MgScSe$_2$ (magnesium scandium selenide) (P4/mmm) by LDA → volume 20 Å³/atom
LaAlSi (lanthanum aluminum silicide) (P-6m2) by PBEsol → volume 22 Å³/atom
GeSc$_2$Te$_4$ (R-3m) by r²SCAN+rVV10 (remark: without LO-TO splitting) → highest zone-center phonon 250 cm-1
AlZnCu$_4$TiSc (P4/mmm) by HSE06 → calculated band gap 0.0 eV